Simulation summary

compound	case	method	remark	C–H distance in the transition state, breaking bond [Å]	magnitude of the TS imaginary frequency with the slab atoms held fixed [cm⁻¹]	Bader charge on the adsorbate in the transition state (net) [e]	E$_{ZPE}$(TS) − E$_{ZPE}$(IS) [eV]
formation of CH$_{3}$CH(CH$_{2}$)OH* and H* from CH$_{3}$CH(CH$_{3}$)OH* on the Ir(111) slab with Cp preadsorbed at a surface density of 1.9 nm⁻²	periodic surface cell of 1.61 square nanometres	rev-vdW-DF2	the layer has a lower arrangement that the search missed	1.47	833	0.02	-0.14
reaction cyclo[CH2CH2CH2CHCHCH]* → chd* + H* on Si/Ti-terminated C54-TiSi2(131) (axes a < b < c)	chd: 1,3-cyclohexadiene	rev-vdW-DF2	-	1.65	785	-1.20	-0.16
reaction Ru(dmpd)2* → Ru(CH3C(CH)CHC(CH2)CH3)(dmpd)* + H* on Ru(10-15) precovered with 11.8 H per nm²	1.69 nm² cell, dmpd: 2,4-dimethylpentadienyl	rev-vdW-DF2	-	1.40	360	-0.53	-0.07
reaction Rh(cod)(Cp)* → Rh(cyclo[CH2CH2CHCHCH2CHCHCH])(Cp)* + H* on Rh(211) precovered with 1.1 (Cp) per nm²	1.78 nm² cell, cod: 1,5-cyclooctadiene	rev-vdW-DF2	-	1.50	922	-0.30	-0.18
the reaction CH3CHCHC* → CH3CCHC* + H* on Al-terminated Ni2Al3(10-11)	-	rev-vdW-DF2	-	1.59	1150	-3.12	-0.21
CH$_{3}$CHCHC(CH$_{3}$)O(ads) → CH$_{3}$CCHC(CH$_{3}$)O(ads) + H(ads) on RuAl(110) with mixed Al/Ru termination	-	rev-vdW-DF2	-	1.56	805	-1.17	-0.17
elementary step cyclo[CH$_{2}$CH$_{2}$CH$_{2}$CH$_{2}$CH$_{2}$CH$_{2}$CH$_{2}$CH]* → cyclo[CH$_{2}$CH$_{2}$CH$_{2}$CH$_{2}$CH$_{2}$CH$_{2}$CHCH]* + H* on the Pt(111) surface	-	rev-vdW-DF2	-	1.50	711	0.26	-0.10
reaction Co(acac)3* → Co(CH3C(O)CHC(CH2)O)(acac)2* + H* on Si-terminated CoSi2(111) precovered with 16.1 Si per nm²	1.49 nm² cell, acac: acetylacetonate	rev-vdW-DF2	-	1.27	339	-2.15	-0.16
the reaction Ni(CH2CHCH2)2* → Ni(CH2CHCH2)(CH2CHCH)* + H* on Ni-terminated δ-Ni2Si(100) (axes b < a < c) precovered with 13.4 Si per nm²	1.05 nm² cell	rev-vdW-DF2	the surface itself rearranges	1.63	865	-1.86	-0.19
reaction NiCp(NO)* → Ni(cyclo[CCHCHCHCH])(NO)* + H* on Al/Ni-terminated NiAl(110) precovered with 4.3 C2H5 per nm²	periodic surface cell of 0.94 square nanometres	rev-vdW-DF2	the barrier may be too high, as the path starts above the reactants' lowest state; the layer rearranges into a higher form than its reference, and a lower one may exist	1.69	879	-2.05	-0.21
reaction MoHCp(CO)3* → MoH(cyclo[CCHCHCHCH])(CO)3* + H* on Mo(110) precovered with 11.4 H per nm²	periodic surface cell of 1.75 square nanometres	rev-vdW-DF2	the barrier may be far too high, as the path may not begin at the reactant's lowest pose	1.58	901	-2.55	-0.11
dissociation of adsorbed CH$_{2}$NH$_{2}$ into CHNH$_{2}$* and H* on Si-terminated Mo$_{5}$Si$_{3}$(110)	-	rev-vdW-DF2	-	1.77	755	-0.79	-0.16
reaction iPr-amd* → CH3CH(CH3)NC(CH2)NCH(CH3)CH3* + H* on Al/Cu-terminated η2-CuAl(001) (axes b < c < a)	iPr-amd: N,N'-diisopropylacetamidinate	rev-vdW-DF2	-	1.87	407	-1.54	-0.26
reaction Zr(MeCp)2* → Zr(cyclo[C(CH2)CHCHCHCH])(MeCp)* + H* on Al-terminated D023-ZrAl3(110)	-	rev-vdW-DF2	-	1.72	895	-0.60	-0.19
reaction Sc(Me-amd)3* → Sc(CH3NC(CH3)NCH2)(Me-amd)2* + H* on Sc/Si-terminated ScSi(010) (axes c < a < b)	Me-amd: N,N'-dimethylacetamidinate	rev-vdW-DF2	-	1.72	911	-1.18	-0.23
NiSi(010) surface step CH$_{3}$N(CH$_{3}$)CHC(CH$_{2}$)O(ad) → CH$_{3}$N(CH$_{2}$)CHC(CH$_{2}$)O(ad) + H(ad) (Ni/Si-terminated, cell edges b < a < c)	-	rev-vdW-DF2	-	2.00	149	-1.52	-0.17
reaction Co(acac)2* → Co(CH3C(O)CHC(CH2)O)(acac)* + H* on Co/Si-terminated CoSi(100) precovered with 5.1 CH3 per nm²	1.56 nm² cell, acac: acetylacetonate	rev-vdW-DF2	-	1.53	935	-0.54	-0.13
surface reaction CH$_{2}$CHCHC_ads → CHCHCHC_ads + H_ads on single-crystal Co(0001)	-	rev-vdW-DF2	-	1.58	835	-0.95	-0.15
MoSi$_{2}$(110) surface step CH$_{3}$NH$_{2}$(a) → CH$_{2}$NH$_{2}$(a) + H(a) (tetragonal phase, Mo/Si-terminated)	-	rev-vdW-DF2	-	1.55	897	-0.44	-0.17
CH$_{2}$(ads) → CH(ads) + H(ads) on Ti$_{5}$Si$_{3}$(0001) with mixed Si/Ti termination	-	rev-vdW-DF2	the program warned about an electronic state	1.58	930	-1.45	-0.09